antipolar orthorhombic (Pbca) Hf0.5Zr0.5O2 with Al on 6.25% of the cation sites and compensating vacancies on 1.56% of the O sites, clamped to the polar phase's (111) plane at +2% biaxial strain, in its own lowest orientation, one quasi-random Hf15Zr15Al2O63 cell by r2SCAN+rVV10 => mean Bader charge of Al 2.59 e, mean Bader charge of Hf 2.73 e, mean Bader charge of Zr 2.68 e, mean Bader charge of O -1.37 e
hydroxylated (001) surface of monoclinic ZrO2, bearing 7.5 bridging OH groups per square nanometre, reaction O-H* + ZrCp(NMe2)3 → O-Zr(C5H5)(NMe2)2* + HNMe2 (first ligand exchange), cell cross-section 1.07 nm² parallel to the surface by rev-vdW-DF2//r2SCAN+rVV10 (remark: not checked against measurements) => adsorption energy before reaction (negative if bound) -0.95 eV, reaction energy (from the separated reactants to the separated products) -1.37 eV, reaction energy (from the separated reactants to the separated products, at the best site found) -1.93 eV, reaction energy (from the separated reactants to the adsorbed products, before desorption) -1.08 eV
HfO2 on SiO2 (both amorphous), O atom (bonded to 1 Si at 1.64 Å and 2 Hf at 2.12 to 2.31 Å; 2.6 Å from the defect's centre; 0.2 Å into the amorphous SiO2 from the interface) at interstitial H (charge -1; 0.5 Å into the amorphous SiO2 from the interface) in a stack by PBEsol ΔSCF on HSE06 geometries (remark: atoms' shifts narrowly missed their lab check; one small model of the interface; includes a wider rearrangement of the stack) => core-level O 1s binding-energy shift (relative to the same atom without the defect) 0.54 eV, initial-state part of the O 1s shift (relative to the same atom without the defect) 0.61 eV, final-state (screening) part of the O 1s shift (relative to the same atom without the defect) -0.07 eV
L12 NbRu3 (Pm-3m) by RPBE (remark: not checked against measurements) => product ρλ of resistivity and mean free path (constant mean free path) 4.96 ×10⁻¹⁶ Ω m²
gas-phase dissociative ionization e⁻ + Si(CH2SiMe3)Cl3 → SiCl3⁺ + CH2SiMe3 + 2 e⁻ by ωB97M-V//ωB97X-D3(BJ) (remark: not checked against measurements) => thermochemical threshold energy at 0 K 11.90 eV
amorphous GaZnO_x (Ga/Zn = 1/1), O atom (bonded to 1 Ga and 3 Zn; 3.48 Å from the defect) at interstitial H (charge +1; as a hydroxyl; nearest metals Ga at 2.4 Å, Ga at 2.6 Å, Zn at 2.6 Å, Zn at 2.6 Å and Zn at 2.6 Å) by LAK on r2SCAN geometries (remark: such values missed their lab check; a learned potential made the glass; includes a lasting rearrangement of the glass) => quadrupole coupling C_Q of ¹⁷O -2.50 MHz
CuCl2(001), reaction Cu* + 2 Cl* + CO(g) → Cu vacancy + CuCl2(CO)(g) at a top Cu atom (originally bonded to 4 Cl), 1.67 nm² cell by rev-vdW-DF2//r2SCAN+rVV10 (remark: not checked against measurements; a lower magnetic state may exist; its electronic state is in doubt) => overall reaction energy per atom removed 2.16 eV
silanol-terminated SiO2 (α-cristobalite, (101) face) with 4.9 single ≡Si–OH sites per nm², Hf atom (in BCl3HHfO2; bonded to 2 O and 3 Cl, and to O of the surface) of the adsorbed product of the step B-O-H* + HfCl4 → B-O-HfCl3* + HCl (earlier: BCl3 binds at O-H and loses Cl as HCl, then H2O replaces the grafted group's Cl with OH, releasing HCl (twice)), at a coverage of 0.61/nm² by HSE06 ΔSCF on r2SCAN+rVV10 geometries (remark: its lab check passed, but had no case like this; its calibration, in a metal, may not carry over; the product may have lower forms; less sure for a transition metal in a compound) => core-level Hf 4f7/2 binding energy (from the vacuum level of the adsorbate-free surface, calibrated to one measured line) 22.99 eV
bond scission in a free RuF2(OH) molecule to form RuF2 and OH by B2GP-PLYP-D3(BJ)//ωB97X-D3(BJ) (remark: not checked against measurements) => bond dissociation energy at 0 K 2.40 eV
gaseous SH(NMe2), name: (dimethylamido)hydridosulfur by r2SCAN-D4//ωB97X-D3(BJ) (remark: not checked against measurements) => vertical ionization energy 8.88 eV, adiabatic ionization energy 7.56 eV, adiabatic electron affinity (the anion is in loosely held pieces) 0.41 eV, anion vertical detachment energy (the anion is in loosely held pieces) 2.67 eV
gaseous BiI3, name: bismuth triiodide by CCSD(T)//ωB97X-D3(BJ) (remark: not checked against measurements; probably a little low, as the bonds to iodine come out too short) => vertical electron affinity 1.59 eV, anion vertical detachment energy 3.57 eV
amorphous In-Ga-Zn oxide (In:Ga:Zn = 2:1:1), O atom (bonded to 3 In and 1 Ga; 2.95 Å from the defect) at interstitial H (charge +1; as a hydroxyl; nearest metals In at 2.6 Å, Ga at 2.6 Å, In at 2.7 Å, Ga at 2.8 Å and In at 2.8 Å) by HSE06 on r2SCAN geometries (remark: such values missed their lab check; a learned potential made the glass) => quadrupole coupling C_Q of ¹⁷O -2.93 MHz
zero-bias MIM junction of FE Hf0.5Zr0.5O2(001) (Pca2_1) with Mo(110) on both sides, 8 cation planes thick, ordered alloy, bcc Mo strained to fit the film, abrupt single-domain model, polarization counted from cubic fluorite, with 1/2 N added for each outermost cation at its top interface, polarized away from the top interface, at the interface that the polarization points away from by r2SCAN+rVV10 (remark: not checked against measurements) => distance from the film's outermost cations to the electrode's first plane 2.94 Å, buckling of the electrode's first plane 0.40 Å, Bader charge of the nearer half of the electrode 7.56 e/nm², mean Bader charge of the film's outermost N -1.46 e, mean Bader charge of the film's outermost O -1.21 e, greatest height of the film's N beyond its outermost cations 1.63 Å
In-Ga-Zn oxide (amorphous, 1:3:6 metal atomic ratio), Zn atom (bonded to 3 O and 1 H; to 4 O without the defect; 1.69 Å from the defect) at interstitial H (charge -1; as H on metal; nearest metals Zn at 1.6 Å, Zn at 1.7 Å, Zn at 2.7 Å, Zn at 3.0 Å and Zn at 3.0 Å) by r²SCAN (remark: not checked against measurements; a learned potential made the glass; usually not the lowest form at this charge; without the cell's charged background, about 0.2 eV higher per unit of positive charge; with the core hole its sign may differ) => initial-state Zn 1s binding-energy shift (relative to its element's mean in the defect-free film) 0.68 eV, initial-state Zn 1s binding-energy shift (relative to the same atom without the defect) 0.09 eV
clean TiO2 anatase (101), ordered monolayer of the thiol C2H6S (R-SH → RS* + H*, R = ethyl, H* on a surface anion) by rev-vdW-DF2 (remark: not checked against measurements; a small difference, which magnifies errors; at one density or more, protons moved, so the layer isn't quite the equation's product) => reaction energy per added molecule (on going from 2.58 to 3.45 per nm², negative if favourable) -0.8 eV, reaction energy per added molecule (on going from 3.45 to 5.17 per nm², negative if favourable) -0.8 eV
W(NtBu)2(NMe2)2 adsorbed on amorphous Al2O3 with 7.2 OH per nm², associative (non-dissociative) adsorption at 0.45 nm⁻² by r2SCAN+rVV10 (remark: one small patch, and a learned potential made the glass; the surface is metastable, as it has a lower form; at best metastable, as a reacted form is lower in r2SCAN+rVV10) => net Bader charge on the adsorbate 0.00 e, vacuum level shift on adsorption -0.48 eV
gas-phase DEA channel GeF4(thf) + e⁻ → GeF4⁻ + THF, thf: tetrahydrofuran by r2SCAN-D4//ωB97X-D3(BJ) (remark: not checked against measurements) => thermochemical threshold energy at 0 K -0.91 eV
tetragonal CaAg2Ge2 (I4/mmm) by RPBE (remark: not checked against measurements) => squared Drude plasma energy (along a) 21.3 eV², squared Drude plasma energy (along c) 39.1 eV²
amorphous In-Ga-Zn oxide (In:Ga:Zn = 1:2:1), mean spectrum of 32 random O atoms, defect-free, 1 eV broadening, energy scale calibrated to ZnO's measured peak by r2SCAN with half a core hole (remark: not checked against measurements; a learned potential made the glass) => peak cross-section of the O K-edge absorption (1st of 2 peaks) 0.95 Mb, peak cross-section of the O K-edge absorption (2nd of 2 peaks) 0.95 Mb
pristine monoclinic HfO2(-111), Zn atom (bonded to 2 C, and to 2 O of the surface) of intact adsorbed ZnEt2, at a coverage of 0.76/nm² by r2SCAN+rVV10 => shortest bond length Zn-C 1.98 Å, longest bond length Zn-C 2.03 Å, shortest bond length Zn-O (to the surface) 2.07 Å, longest bond length Zn-O (to the surface) 2.26 Å, height above the adsorbate-free surface's top heavy atom 1.2 Å
amorphous GaZnO_x (Ga/Zn = 1/5), O atom (neighbours Zn at 1.95 Å (which has 4 O), Zn at 1.97 Å (4 O), Zn at 1.97 Å (4 O), Zn at 2.00 Å (4 O)), quenched, defect-free, sample ID 2 by LAK ΔSCF on r2SCAN geometries (remark: not checked against measurements; a learned potential made the glass) => core-level O 1s binding-energy shift (relative to its element's mean in the defect-free film) -0.28 eV
dimerized Si0.5Ge0.5(100)-(2×1) with all dimer atoms singly capped by hydrogen, etch step (*Si)2(*SiH)Ge(OH) + H2O(g) → (*Si)(*SiH)Ge(OH)2 + *SiH (H2O breaking the Ge-Si back bond), attack on the 2.42 Å bond of the Ge with pre-reaction bonds to O (1.81 Å) and Si (2.40, 2.42, 2.46 Å), in a cell of 1.22 nm² by HSE06-D3(BJ)//r2SCAN+rVV10 with a ωB97M-V cluster correction (remark: not checked against measurements; one random arrangement of the alloy) => adsorption energy before reaction (negative if bound) -0.49 eV, reaction energy (from the separated reactants to the product) 0.29 eV
monoclinic AuAl (P2_1/m), (110) single crystal, transport along [001], fully diffuse surface scattering (p = 0) by r2SCAN + a Boltzmann size-effect model (remark: not checked against measurements; its bulk resistivity comes from a calculation that missed its lab check) => square-wire resistivity at 295 K (5 nm wide) 19.8 μΩ cm, square-wire resistivity at 295 K (10 nm wide) 13.9 μΩ cm, square-wire resistivity at 295 K (20 nm wide) 10.9 μΩ cm
magnesium-doped ZnO, rocksalt phase, doping level 25% of cation sites, no applied stress, one SQS realization with cell contents Zn36Mg12O48 by GGA-PBEsol (remark: the same calculation in r2SCAN+rVV10 missed its lab check) => energy relative to the wurtzite phase 111.2 meV per formula unit
vacuum-separated Hf0.5Zr0.5O2 (112) slab containing 8 cation planes and constructed from the tetragonal structure (space group P42/nmc), indexed using lattice parameters 3.6, 3.6 and 5.2 Å, alternating planes of hafnium and zirconium, uptake of 2 H2O per 37 Å² cell on each face by LDA on r2SCAN+rVV10 geometries (remark: not checked against measurements; it may have no barrier to the lower form; only metastable) => energy relative to the bulk monoclinic (P21/c) phase and free H2O at 0 K 101.0 meV per cation
adsorbed CH3CH2CH2N(CH3)CH3 on Ni/Si-terminated NiSi(111) by detailed balance with unit sticking on rev-vdW-DF2 (remark: this method missed its lab check on binding energies) => log10 of the desorption rate constant in s⁻¹ (200 °C) 3.8, log10 of the desorption rate constant in s⁻¹ (300 °C) 6.3, log10 of the desorption rate constant in s⁻¹ (400 °C) 8.0
the gas-phase dissociation SbOF2 → SbF2 + O by PBE0-D3(BJ)//ωB97X-D3(BJ) (remark: not checked against measurements) => bond dissociation energy at 0 K 3.14 eV
tantalum–rhenium neutral-atom pair in isolation, most stable electronic state found by scalar-relativistic r2SCAN => highest occupied orbital energy (0.45 Å apart) -3.15 eV, highest occupied orbital energy (0.5 Å apart) -3.02 eV, highest occupied orbital energy (0.6 Å apart) -2.43 eV, highest occupied orbital energy (0.7 Å apart) -2.47 eV, highest occupied orbital energy (0.8 Å apart) -3.07 eV, highest occupied orbital energy (0.9 Å apart) -3.27 eV
wurtzite AlN co-doped with Zn (33.3% of cation sites) and V (16.7% of cation sites), no applied stress, one SQS realization with cell contents Al24Zn16V8N48 by r²SCAN (remark: the same calculation in HSE06 missed its lab check) => computed band gap (counting any defect levels) 0.23 eV
single Cu adatom on Au(1 ML, pseudomorphic)/Ru(0001) by RPBE (remark: not checked against measurements; the added element's arrangement is assumed) => hopping diffusion barrier in the easiest direction 0.047 eV
ferroelectric orthorhombic (Pca2_1) Hf0.5Zr0.5O2(111) sandwiched between short-circuited Cr(111) electrodes, 6 cation planes thick, ordered alloy, bcc Cr strained to fit the film, abrupt single-domain model, polarization counted from cubic fluorite, planes counted from the interface that the polarization points away from by r2SCAN+rVV10 (remark: not checked against measurements; the electrode is strained by up to 6.0%) => mean cation Bader charge in cation plane 1 2.53 e, mean cation Bader charge in cation plane 2 2.67 e, mean cation Bader charge in cation plane 3 2.67 e, mean cation Bader charge in cation plane 4 2.67 e, mean cation Bader charge in cation plane 5 2.67 e, mean cation Bader charge in cation plane 6 2.43 e
reaction Al(C2H5)(Cp)* → Al(C2H5)* + (Cp)* on Al/Co-terminated CoAl(110) by harmonic transition-state theory on RPBE//rev-vdW-DF2 => log10 of the forward rate constant in s⁻¹ (200 °C) 9.9, log10 of the forward rate constant in s⁻¹ (300 °C) 10.6, log10 of the forward rate constant in s⁻¹ (400 °C) 11.0, log10 of the backward rate constant in s⁻¹ (300 °C, per site at unit coverages) 9.5